Computed values

Formula, Symmetry, Functional, Real permittivity ε′ at 633 nm, Imaginary part of the dielectric constant at a wavelength of 633 nm
YCrIn5, P4/mmm, r2SCAN, -6.8, 27
FeRu3Si2, P4/mmm, r2SCAN, 8.8, 20